First-principles data

r2SCAN run on Pt3Ag2 (space group No. 139) finished: states at the Fermi level per eV per atom of its element (Pt 5d) = 1.37, states at the Fermi level per eV per atom of its element (Ag 4d) = 0.070